- (01-120)-oriented CdIn4P4Se surface [R3m], CdIn4P4Se termination above CdIn4P4Se, from the bulk band edges: r2SCAN+rVV10 electron affinity χ 4.50 eV